First-principles data

r2SCAN meta-GGA run on GaB2As3(100) (space group Imm2), 3.6 Å thick finished: ionization energy = 5.5 eV
r2SCAN meta-GGA run on TiSi(010) (space group Cmmm), 4.2 Å thick finished: density of states within about 0.2 eV of the Fermi level = 0.370 states/eV per atom
GGA-PBE run on In3AlO6 (space group R3), neutral In vacancy (site 1 of 3), 40-atom cell, from the pure elements finished: formation energy = 7.7 eV
GGA-PBEsol run on In2Sc3N5(100) (space group C2/m), 9.2 Å thick finished: surface energy = 2.4 J/m2
GGA-PBE run on ZrHfCa2S6 (space group R3) finished: formation energy = -1.7 eV/atom
DFT-LDA run on wurtzite GaSb(10-10) (space group P6_3mc), 14.9 Å thick (remark: doubtful: it includes the strain energy of another functional's geometry) finished: surface energy = 0.5 J/m2
r2SCAN meta-GGA run on CuLaOSe (space group P4/nmm), Sr_La, x_Sr = 12.5% finished: lattice constant a = 4.062 Å, lattice constant c = 8.907 Å, mean distance from the doped site to its 4 nearest neighbours = 2.483 Å, change in volume per atom = 1.414 %
LDA+U run on CdCl2-type CoCl2, freestanding sheet, 2 monolayers finished: ionization energy = 7.0 eV
PBE+D3(BJ) run on SbScSeTe2 (space group R3m), freestanding sheet, layer count 1 (remark: doubtful) finished: ionization energy = 4.3 eV
GGA-PBEsol run on WGeSi(100) (space group Cmmm), 9.3 Å thick finished: work function = 4.5 eV
r2SCAN meta-GGA run on IrPd2NiGe2 (space group P-4m2), (001) surface, 19.1 Å film finished: density of states within about 0.2 eV of the Fermi level = 0.403 states/eV per atom
LDA (VWN) run on Au2Ti, film with its surfaces parallel to the (001) planes, slab thickness of about 13 Å finished: density of states within about 0.2 eV of the Fermi level = 1.109 states/eV per atom, largest spin moment on one atom = 0.001 μB
revPBE run on TaSTe (space group R3m), freestanding sheet, layer count 1 finished: density of states within about 0.2 eV of the Fermi level = 1.009 states/eV per atom
r2SCAN meta-GGA run on NbWSi4 (space group Cmmm) finished: density of states within about 0.2 eV of the Fermi level = 0.238 states/eV per atom
r2SCAN meta-GGA run on Pb2O3(010) (space group P2_1/c), 5.8 Å thick finished: calculated smallest direct gap = 1.495 eV
PET-OMAD-S (machine-learned potential) run on Ru3Ta (space group Pm-3m), V_Ru^{×}, 32-atom simulation cell, Ru-rich chemical potentials finished: formation energy = 2.4 eV
rev-vdW-DF2 run on W3MoSe8 (space group P-6m2), neutral Se-on-W antisite (site 2 of 2), 36-atom cell finished: calculated gap between filled and empty levels = 0.000 eV
MACE-MPA-0+D3(BJ) (machine-learned potential) run on ZnO (space group Immm), neutral O vacancy, under -1% of biaxial strain in the (110) plane, 32-atom cell, O-rich finished: formation energy = 4.9 eV
r2SCAN meta-GGA run on SnNi2Sc2(100) (space group P4/mbm), 10.7 Å thick (remark: doubtful: it includes the strain energy of another functional's geometry) finished: surface energy = 1.5 J/m2
HSEsol run on SiGe5N8 (space group Pm), Al substituting for Ge (site 5 of 5), 1 in 10 (remark: doubtful: the k-mesh, or the interpolation on it, may be too coarse) finished: calculated widest gap near the Fermi level = 2.925 eV, net spin moment of the cell = 0.002 μB, largest spin moment on one atom = 0.230 μB
PBEsol+D3(BJ) run on SiO2 (space group P6_322), Li_i^{×}, 36-atom supercell (remark: doubtful) finished: net spin moment of the cell = 0.333 μB, largest spin moment on one atom = 0.079 μB
GGA-PBEsol run on Li2AgAl (space group F-43m), (110) surface, 11.0 Å film finished: work function = 3.9 eV
PET-MAD-S 1.6 (machine-learned potential) run on hcp Al, H_i^{×}, 48-atom supercell, referenced to the pure elements finished: formation energy = 1.1 eV
r2SCAN meta-GGA run on Mo (space group Im-3m), neutral O interstitial, 54-atom cell finished: density of states within about 0.4 eV of the Fermi level = 0.596 states/eV per atom